First-principles data

Q: What does r2SCAN give for a (101̄0) slab of trigonal Au₃Bi₅Sb in P31m (17.6-Å-thick slab) (remark: doubtful: it includes the strain energy of another functional's geometry)?
A: The γ_surf is 0.42 J/m².

Task: estimate the r2SCAN result for a (001) slab of orthorhombic BaAg₂HfSe₄ in I222 (4.2-Å-thick slab).
Answer: γ_surf 0.27 J/m²

Task: estimate the r2SCAN+rVV10 result for the (110) surface of Ti3Al7 in C2/m (15.0 Å film) (remark: doubtful: it includes the strain energy of another functional's geometry).
Answer: γ_surf 2.01 J/m²

Q: What does mBEEF give for a (101̄0) slab of hexagonal Mg₃Pd₂Ag₃ in P6̄2m (6.3-Å-thick slab) (remark: doubtful: it includes the strain energy of another functional's geometry)?
A: The γ_surf is 1.18 J/m².

Task: estimate the PBEsol result for a (110) slab of tetragonal Ti₂VIr₃ in P4/mmm (8.0-Å-thick slab).
Answer: γ_surf 2.77 J/m²

Task: estimate the PET-OMat-S (machine-learned potential) result for a (010) slab of orthorhombic ScRhGe in Pnma (4.1-Å-thick slab).
Answer: γ_surf 1.49 J/m²

Q: What does SevenNet-0 (machine-learned potential) give for a (010) slab of monoclinic Sc₂Pt₂Ga₃Al in Cm (6.3-Å-thick slab)?
A: The γ_surf is 1.17 J/m².

Q: What does PBEsol+U give for a (100) slab of tetragonal CrBO₄ in I4̄ (4.6-Å-thick slab)?
A: The γ_surf is 0.56 J/m².